DFT results

crystal	symmetry	case	method	remark	result	measured
AlMg$_2$Zn	No. 11	P21/m order with 100% unlike pairs	DFT-PBEsol	-	average DOS within approximately ±0.4 eV of the Fermi level 0.346 states/eV per atom; relative energy E$_{rel}$ (reference: Amm2 ordering) 1.350 meV atom⁻¹	-
bcc iron	-	spins up-up-down	PBEsol+SOC	-	average DOS within approximately ±0.4 eV of the Fermi level 1.282 states/eV per atom; largest atomic spin magnetic moment 2.015 μ_B; magnitude of the largest atomic orbital magnetic moment 0.057 μ_B; energy relative to the FM-initialized state 121.1 meV per Fe atom	Fe (Im-3m): ordered moment = 2.18 μB (for Fe, spin moment, 3d plus 4s, neutron diffraction)
GeRu$_2$Si	No. 225	-	r2SCAN+rVV10	-	average DOS within approximately ±0.4 eV of the Fermi level 0.190 states/eV per atom	-
AuPt$_9$Sn$_2$	No. 123	-	hybrid DFT (HSE06)	-	average DOS within approximately ±0.4 eV of the Fermi level 0.612 states/eV per atom	-
C$_{14}$H$_{12}$N$_2$Te$_4$	No. 2	at 2 GPa	EV93	-	average DOS within approximately ±0.4 eV of the Fermi level 0.098 states/eV per atom	-
CoIrAl	F-43m	spins parallel	WC	-	average DOS within approximately ±0.4 eV of the Fermi level 0.764 states/eV per atom; DOS spin polarization near E$_F$ -57.18 %; largest atomic spin magnetic moment 1.774 μ_B	-
Sn$_4$Zr$_5$	No. 193	-	DFT-PBEsol	-	average DOS within approximately ±0.4 eV of the Fermi level 0.566 states/eV per atom	-
C$_3$MoTaTi	No. 12	-	DFT (LDA)	-	average DOS within approximately ±0.4 eV of the Fermi level 0.399 states/eV per atom	-
HfTe$_8$TiZr$_2$	No. 10	-	optB88-vdW	-	average DOS within approximately ±0.4 eV of the Fermi level 0.405 states/eV per atom	-
MnH2	I4/mmm	at 15 GPa	hybrid DFT (HSE06)	not the ground state	average DOS within approximately ±0.4 eV of the Fermi level 0.176 states/eV per atom; largest atomic spin magnetic moment 2.362 μ_B	-
Mo$_2$S$_8$TaZr	No. 25	+1% biaxial strain in the (010) plane	vdW-DF-C09	-	average DOS within approximately ±0.4 eV of the Fermi level 0.536 states/eV per atom	-
Cu$_3$O$_4$Sr	No. 223	-	DFT-PBEsol	-	average DOS within approximately ±0.4 eV of the Fermi level 0.419 states/eV per atom	-
CoPd$_5$Pt$_2$	No. 139	no spin	DFT (r2SCAN)	-	average DOS within approximately ±0.4 eV of the Fermi level 1.785 states/eV per atom	-
TaNb2MoS8	P-6m2	+4.5% uniaxial strain along [1-100], other dimensions held	rev-vdW-DF2	-	average DOS within approximately ±0.4 eV of the Fermi level 0.542 states/eV per atom; strain energy E$_s$ 20.47 meV atom⁻¹; σ$_{uniaxial}$ (tensile > 0) 7.539 GPa	-
Al$_2$Ni	No. 62	-	vdW-DF-C09	-	average DOS within approximately ±0.4 eV of the Fermi level 0.251 states/eV per atom	-
Ba$_5$In$_8$La$_2$Sr	No. 139	-1% biaxial strain in the (100) plane	HSE03	-	average DOS within approximately ±0.4 eV of the Fermi level 0.589 states/eV per atom; strain energy E$_s$ 1.711 meV atom⁻¹; avg. in-plane stress (+ = tension) -0.764 GPa	-